formula & space group & theory & result \\
\hline
Fr2RbAsI6 & Fm-3m & r2SCAN+rVV10 & EFG V$_{zz}$ (Fr) 0.00 ×10²¹ V/m²; EFG V$_{zz}$ (Rb) 0.00 ×10²¹ V/m²; EFG V$_{zz}$ (As) 0.00 ×10²¹ V/m²; EFG V$_{zz}$ (I) 44.8 ×10²¹ V/m²; asymmetry parameter of the electric field gradient at I 0.00; magnitude of C$_{Q}$(I) 746 MHz \\
BiNF3 & C2/c & DFT (r2SCAN) & electron effective mass along [010] 3.0 m₀; electron m* at 14° relative to the c axis 4.3 m₀; m$_{n}$* at 14° to the bc-plane normal 5.3 m₀ \\
monoclinic WP$_{4}$O$_{12}$ & C2/m, No. 12 & r2SCAN+U & elastic constant C$_{11}$ 123 GPa; elastic constant C$_{12}$ 8.2 GPa; elastic constant C$_{13}$ 18.5 GPa; elastic constant C$_{22}$ 23.5 GPa; elastic constant C$_{23}$ 14.4 GPa; elastic constant C$_{33}$ 57.3 GPa \\
LaRh3PtB & P6/mmm & DFT (r2SCAN) & reflectance at 450 nm 55 %; reflectance at 550 nm 58 %; reflectance at 633 nm 56 %; reflectance at 650 nm 56 % \\
monoclinic LaPdScTe$_{3}$ & P2$_{1}$/m, No. 11 & r2SCAN+rVV10 & Pd–Te nearest-neighbor distance 2.68 angstrom; Sc–Te nearest-neighbor distance 2.82 angstrom; La–Te nearest-neighbor distance 3.19 angstrom \\
rhombohedral BaPd$_{2}$In & R-3m, No. 166 & DFT (r2SCAN) & bare intraband plasma frequency ħω_p 4.88 eV; minimum principal-axis bare plasma energy ħω_p,min 2.27 eV; lowest plasmon excitation energy 6.02 eV; Q$_{LSP}$ (−ε′/ε″) at 633 nm 0.27; α$_{s}$ (opaque sample) 40 %; luminous transmittance of a 10 nm thick film 45 % \\
monoclinic Mg$_{2}$NbNi$_{3}$Sb$_{3}$ & Cc, No. 9 & DFT (r2SCAN) & electron effective mass m$_{e}$* at 5° to [101] 0.94 m₀; electron effective mass along [010] 0.96 m₀; electron effective mass m$_{e}$* at 5° to [10−1] 1.4 m₀ \\
orthorhombic Ta$_{3}$W$_{3}$B$_{4}$ & Amm2, No. 38 & DFT (r2SCAN) & imaginary part of the interband dielectric function at 0.5 eV 49; imaginary part of the interband dielectric function at 0.75 eV 48; imaginary part of the interband dielectric function at 1 eV 40; imaginary part of the interband dielectric function at 1.25 eV 34; imaginary part of the interband dielectric function at 1.5 eV 27; imaginary part of the interband dielectric function at 2 eV 23 \\
tetragonal Nb$_{4}$CoP & P4/mcc, No. 124 & DFT (r2SCAN) & mean ε2 over 800–2500 nm (interband only, no Drude term) 48 \\
monoclinic Ca$_{3}$Au$_{2}$Al$_{4}$ & C2/m, No. 12 & DFT (r2SCAN) & CIELAB lightness 82; a* coordinate in CIELAB color space 0.00; b* 4; metric chroma C*$_{ab}$ 4 \\
monoclinic NaBaCoF$_{6}$ & P2$_{1}$/c, No. 14 & r2SCAN+U & EFG V$_{zz}$ (Na) -0.64 ×10²¹ V/m²; asymmetry parameter of the electric field gradient at Na 0.45; magnitude of C$_{Q}$(Na) 1.60 MHz; highest Na NQR frequency 0.826 MHz; EFG V$_{zz}$ (Ba) -9.52 ×10²¹ V/m²; asymmetry parameter of the electric field gradient at Ba 0.40 \\
monoclinic Li$_{3}$ScRh$_{2}$O$_{6}$ & C2/m, No. 12 & DFT (r2SCAN) & elastic constant C$_{46}$ 12.6 GPa \\
CaMg6Cu6 & Immm & DFT (r2SCAN) & number of 3d electrons per copper atom in filled states 9.8; Cu 3d-band center vs. E$_{F}$ (occupied states) -3.10 eV \\
monoclinic SrAuSbSe$_{3}$ & P2$_{1}$/m, No. 11 & r2SCAN+rVV10 & Au–Se nearest-neighbor distance 2.58 angstrom; Sb–Se nearest-neighbor distance 2.63 angstrom; Sr–Se nearest-neighbor distance 3.15 angstrom \\
orthorhombic Sc$_{4}$AgAl$_{3}$ & Pmmm, No. 47 & DFT (r2SCAN) & 3d-projected local density of states at the Fermi level per eV per scandium atom 0.96; 4d-projected local density of states at the Fermi level per eV per silver atom 0.18; 3p-projected local density of states at the Fermi level per eV per aluminum atom 0.24 \\
Hf12ZrN7 & R-3 & DFT (r2SCAN) & average QTAIM charge of Hf 1.02 e; average QTAIM charge of Zr 1.94 e; average QTAIM charge of N -2.02 e \\